HISS run on NbMo2C2N (Amm2, #38) finished: computed VBM–CBM gap = 0.00 eV